First-principles data

VSnS4 (P3m1), -1.5% biaxial strain in the (0001) plane
functional: DFT (LDA)
net magnetic moment μ: 0.2 μB per atom

Ag3VO4 (C2/c)
functional: PBE+U
net magnetic moment μ: 0.0 μB per atom

cobalt chromium chloride CoCrCl$_6$, sheet
functional: DFT (LDA)
net magnetic moment μ: 0.4 μB per atom

Co$_6$Ag intermetallic (No. 164)
functional: DFT (LDA)
net magnetic moment μ: 1.3 μB per atom

ErNi4Ag (F-43m)
functional: DFT-PBEsol
remark: doubtful
net magnetic moment μ: 0.7 μB per atom

gadolinium iron gallium germanide Gd$_4$FeGa$_6$Ge$_6$ (No. 229)
functional: PBE+U
net magnetic moment μ: 0.0 μB per atom

bismuth ruthenium aluminum oxide Bi$_2$RuAlO$_6$ (No. 148)
functional: TPSS
net magnetic moment μ: 0.1 μB per atom

lithium manganese vanadium oxide Li$_2$MnV$_3$O$_8$ (No. 160), uniaxial strain ε = -1.5% along [0001]
functional: PBE+U
net magnetic moment μ: 0.6 μB per atom

Sb2CoNiO6 (P4mm)
functional: DFT-PBE
net magnetic moment μ: 0.1 μB per atom

lanthanum chromium oxide LaCr$_7$O$_{12}$ (No. 12)
functional: PBE+U
net magnetic moment μ: 1.1 μB per atom

erbium titanium carbide ErTiC$_4$ (No. 47)
functional: DFT-PBEsol
net magnetic moment μ: 0.4 μB per atom

vanadium tungsten niobium sulfide VW$_2$NbS$_8$ (No. 25), ε$_{biax}$ = +1.6% in the (010) plane, all other strains zero
functional: r²SCAN+D3(BJ)-ATM
net magnetic moment μ: 0.2 μB per atom